Calculated properties

compound & space group & case & experiment & theory & remark & result \\
\hline
ordered Si$_{0.375}$Ge$_{0.625}$ & #215 & - & - & PBEsol & - & B$_{0}$ 78 GPa \\
(001)-oriented Sr$_{2}$CuO$_{4}$ surface & #139 & t$_{film}$ = 18.3 Å & - & SevenNet-l3i5 (machine-learned potential) & - & surface energy σ 0.5 J/m² \\
(111)-oriented MgZr$_{3}$ surface & #221 & t$_{film}$ = 5.1 Å & - & PW91 & - & N(E) within ~0.2 eV of E$_{F}$ 1.543 states/eV per atom \\
GeSe2 & I-42d & P substituting for Se, 1 in 16 & - & PBE & - & net spin magnetic moment per cell 1 μ_B; largest atomic spin magnetic moment 0.274 μ_B \\
lutetium trifluoride (LuF$_{3}$) & #164 & (10$\bar{1}$0)-oriented surface, t$_{film}$ = 6.7 Å & - & HSE06@PBE & - & EA 1.7 eV \\
ordered NiAl$_{1.5}$In$_{1.5}$ & #10 & - & - & PBE & - & theoretical density 6.175 g/cm³; avg. NN distance r$_{NN}$ 2.644 angstrom; length of lattice vector a 5.451 angstrom; cell length b 3.147 angstrom; unit-cell edge length c 8.735 angstrom; conventional-cell β 103.1 ° \\
CrSiS$_{3}$ & - & 2D sheet & - & rSCAN & not the ground state & largest atomic spin magnetic moment 3.054 μ_B \\
Sb2SSeTe & R3m, no. 160 & 2D form, 2 layers & - & PBE+D3(BJ) & doubtful & EA 4.5 eV \\
In8Te2Se3S3 & P3m1 & - & - & PBE+D3(BJ)+SOC & - & E$_{form}$ -0.4 eV atom⁻¹ \\
(110)-oriented FeNi$_{2}$Zn surface & #47 & t$_{film}$ = 6.1 Å & - & PBEsol & - & avg. NN distance r$_{NN}$ 2.424 angstrom; slab thickness d between the centres of the outermost atoms 4.465 angstrom; shortest interatomic distance 2.400 angstrom \\
(11$\bar{2}$0)-oriented ordered Mg$_{0.5}$Cd$_{0.5}$Te surface & #156 & t$_{film}$ = 6.9 Å & - & WC & - & IP 5.6 eV \\
A15 V$_{3}$Al & - & - & a = 4.85 Å (A15) & PBEsol & - & length of lattice vector a 4.764 angstrom \\
(11$\bar{2}$0)-oriented wurtzite zinc(II) sulfide surface & - & t$_{film}$ = 7.6 Å & - & PBEsol & - & surface energy σ 0.5 J/m² \\
(11$\bar{2}$0)-oriented Rb$_{2}$LiFeF$_{6}$ surface & #164 & t$_{film}$ = 12.1 Å & - & PBEsol & - & IP 5.7 eV \\
Pt$_{2}$Ga$_{3}$ & - & (0001) thin film, ~10 Å thick, outermost Ga replaced by Ge & - & PBEsol & - & N(E) within ~0.2 eV of E$_{F}$ 0.477 states/eV per atom \\
ordered Sc$_{0.75}$Al$_{0.25}$N & #65 & neutral $\mathrm{V_{N}}$ (next to 1 Al and 5 Sc), 32-atom cell, μ$_{i}$ = μ$_{i}$(pure element) & - & PBE & doubtful: it includes the strain energy of another functional's geometry & E$_{f}$ 3.8 eV \\
δ-tungsten mononitride & - & neutral $\mathrm{V_{N}}$, 36-atom simulation cell & - & PBE & - & N(E) within ~0.4 eV of E$_{F}$ 0.478 states/eV per atom \\
ZrTiSn$_{3}$Se$_{10}$ & #8 & - & - & PET-OMAD-S (machine-learned potential) & doubtful: it includes the strain energy of another functional's geometry & excess enthalpy over a mechanical mixture of C2/m Zr$_{2}$Sn$_{3}$Se$_{10}$ and C2/m Ti$_{2}$Sn$_{3}$Se$_{10}$ 1.085 meV/atom \\
In$_{2}$GaAlN$_{4}$ & #6 & - & - & PET-OMAD-S (machine-learned potential) & - & excess enthalpy over a mechanical mixture of Pm Ga$_{3}$AlN$_{4}$ and Pm In$_{3}$AlN$_{4}$ -2.231 meV/atom \\
TaNbCN & P3m1 & neutral C-on-N antisite, 36-atom cell & - & PBE & - & mean outward displacement of first-shell atoms from the defect site -0.003 angstrom; displacement d$_{max}$ of the most displaced host atom 0.013 angstrom \\
gallium(III) arsenide (GaAs) & - & neutral $\mathrm{V_{As}}$, 32-atom simulation cell & - & r2SCAN & doubtful & net spin magnetic moment per cell 0.334 μ_B; largest atomic spin magnetic moment 0.037 μ_B \\
GeI2 & - & sheet & - & HSEsol & - & calculated widest band gap in the vicinity of the Fermi level 2.751 eV; calculated E$_{LUMO}$ − E$_{HOMO}$ 2.751 eV \\
InPb4Te5 & I4/mmm & (100) surface, 9.0 Å film & - & AM05 & - & EA 3.9 eV \\
MoSi & P213 & Ga substituting for Si, 12.5% Ga & - & PBE & doubtful: the average over energy may be far from the value at the Fermi level itself, and can even change the other way & N(E) within ~0.4 eV of E$_{F}$ 0.652 states/eV per atom \\
Sn$_{2}$SbCl & #166 & $\mathrm{S_{Cl}}$, 1 in every 7 substituted & - & PBE & - & length of lattice vector a 4.461 angstrom; unit-cell edge length c 20.99 angstrom; ⟨d⟩ from the doped site to its 6 NNs 2.975 angstrom; atomic volume change ΔΩ/Ω$_{0}$ -2.363 % \\
(010)-oriented W$_{3}$Ge$_{2}$Si$_{4}$ surface & #42 & t$_{film}$ = 13.8 Å & - & PBE & - & calculated band-gap energy 0.0 eV \\
cobalt metal (Co) & - & (110) thin film, slab thickness of about 8 Å & - & PBE+rVV10L & - & electron work function 4.5 eV \\
InGa3C3 & P-6m2 & - & - & PET-OMat-S (machine-learned potential) & without LO-TO splitting & highest phonon wavenumber at q = 0 (without LO–TO splitting) 608 cm⁻¹ \\
ordered WS$_{0.5}$Se$_{1.5}$ & #31 & neutral $\mathrm{V_{Se}}$ (site 2 of 3), 24-atom simulation cell & - & r2SCAN+D3(BJ) & - & calculated widest band gap in the vicinity of the Fermi level 0.716 eV; calculated E$_{LUMO}$ − E$_{HOMO}$ 0.716 eV \\
calcium metatantalate (CaTa$_{2}$O$_{6}$) & #136 & (100)-oriented surface, t$_{film}$ = 9.8 Å & - & PBE & - & surface energy σ 0.7 J/m² \\
LaLu$_{3}$O$_{4}$Cl$_{4}$ & #107 & - & - & PBE & doubtful & theoretical density 6.191 g/cm³; length of lattice vector a 5.427 angstrom; unit-cell edge length c 15.84 angstrom; mean separation ⟨d⟩ between lanthanum and its 4 closest neighbors 2.380 angstrom \\
(11$\bar{2}$0)-oriented Li$_{2}$NbBiO$_{6}$ surface & #148 & t$_{film}$ = 10.4 Å & - & HSE03 & - & calculated E$_{g}$^dir 2.098 eV \\